PBEsol run on B2 MnRh (110) surface, film thickness 10.6 Å finished: N(E) within ~0.2 eV of E_F = 1.085 states/eV per atom, spin polarization P close to the Fermi level = 44.74 %, maximum spin magnetic moment on a single atom = 3.635 Bohr magnetons
PBE+D3(BJ) run on GeSSe in P21/m (remark: doubtful) finished: N(E) within ~0.2 eV of E_F = 0.115 states/eV per atom
LDA run on Ru in Fm-3m finished: N(E) within ~0.2 eV of E_F = 1.056 states/eV per atom, ⟨v_F⟩ = 6.943 10⁵ m/s
PBEsol run on ThFe2CSi in Cmcm finished: N(E) within ~0.2 eV of E_F = 0.610 states/eV per atom
r2SCAN+SOC run on AgCuNiSn, slab cut parallel to the (110) plane, ≈9 Å thick, Sn → Au substitution at the outermost Sn sites finished: N(E) within ~0.2 eV of E_F = 0.459 states/eV per atom
RPBE run on In2PSb in R3m finished: N(E) within ~0.2 eV of E_F = 0.051 states/eV per atom
r²SCAN run on rock-salt LuBi (001) surface, film thickness 12.3 Å finished: N(E) within ~0.2 eV of E_F = 0.089 states/eV per atom
PBEsol run on TaVC2 (110) surface in P4/mmm, film thickness 6.5 Å finished: N(E) within ~0.2 eV of E_F = 0.643 states/eV per atom
PBEsol run on CsCl-type VFe finished: N(E) within ~0.2 eV of E_F = 1.323 states/eV per atom, ⟨v_F⟩ = 2.797 10⁵ m/s, spin polarization P close to the Fermi level = 60.94 %, maximum spin magnetic moment on a single atom = 0.981 Bohr magnetons [measured: ordered moment 0.91 μB (for Fe, ordered alloy, average Fe moment)]
rSCAN run on RhSn in P213 (remark: doubtful) finished: N(E) within ~0.2 eV of E_F = 0.215 states/eV per atom
PBE run on Au3AgIn (11-20) surface in P3m1, film thickness 9.2 Å finished: N(E) within ~0.2 eV of E_F = 0.364 states/eV per atom
rSCAN run on B32 LiCd (111) surface, film thickness 3.8 Å (remark: doubtful) finished: N(E) within ~0.2 eV of E_F = 0.270 states/eV per atom
PBE run on HfTiVN3 (010) surface in Imm2, film thickness 4.4 Å finished: N(E) within ~0.2 eV of E_F = 0.469 states/eV per atom, spin polarization P close to the Fermi level = -11.21 %
PBEsol run on NbC (110) surface in F-43m, film thickness 8.5 Å finished: N(E) within ~0.2 eV of E_F = 0.426 states/eV per atom
LDA run on Cr2SbTe in P-6m2 finished: N(E) within ~0.2 eV of E_F = 0.688 states/eV per atom, ⟨v_F⟩ = 3.700 10⁵ m/s, spin polarization P close to the Fermi level = 26.14 %, maximum spin magnetic moment on a single atom = 2.780 Bohr magnetons
r²SCAN run on orthorhombic PtSi in Pnma, (001) surface, 12.0 Å film finished: N(E) within ~0.2 eV of E_F = 0.264 states/eV per atom
r2SCAN+rVV10 run on YCI in C2/m finished: N(E) within ~0.2 eV of E_F = 0.296 states/eV per atom
PBE run on Zr, (10-10) film, about 11 Å thick, with Ta for the outermost Zr finished: N(E) within ~0.2 eV of E_F = 1.544 states/eV per atom
rev-vdW-DF2 run on RuCuAl4 in I422, (100) surface, 11.9 Å film finished: N(E) within ~0.2 eV of E_F = 0.462 states/eV per atom
PBEsol run on MoCrAl in I4mm, (110) surface, 6.5 Å film (remark: doubtful) finished: N(E) within ~0.2 eV of E_F = 0.812 states/eV per atom
PBEsol run on Ti2PtAu (110) surface in P4/mmm, film thickness 4.0 Å finished: N(E) within ~0.2 eV of E_F = 1.715 states/eV per atom
r2SCAN+D3(BJ)+SOC run on Na3Sn, slab cut parallel to the (100) plane, ≈10 Å thick, Na → Cd substitution at the outermost Na sites (remark: doubtful) finished: N(E) within ~0.2 eV of E_F = 0.310 states/eV per atom
PW91 run on CoNi2Si6 (100) surface in Immm, film thickness 3.8 Å (remark: doubtful) finished: N(E) within ~0.2 eV of E_F = 0.288 states/eV per atom
PBEsol run on GaVC2 (11-20) surface in P3m1, film thickness 6.7 Å finished: N(E) within ~0.2 eV of E_F = 0.470 states/eV per atom